Calculated properties

Compound  Space group  Method  Remark  Extinction coefficient at 193 nm
Sc6TeO12  R-3, No. 148  DFT (PBEsol)  doubtful: two programs disagree under PBEsol  1.298
GeO2  Ama2, No. 40  r2SCAN meta-GGA  doubtful: two programs disagree under PBEsol  0.533
Ga5N3As2  I4/mmm, No. 139  DFT (PBEsol)  doubtful  2.247